Calculated properties

Formula	Symmetry	Theory	V/N [A^3/atom]
Mg3HgSe4	Pmn21	r²SCAN+rVV10	26.8
AlVO4 (aluminium vanadate)	C2221	DFT-r2SCAN	20.8
CsHSi2O5	Pnma	DFT-r2SCAN	15.8
BeCdSi2P4	I-4	DFT-r2SCAN	18.9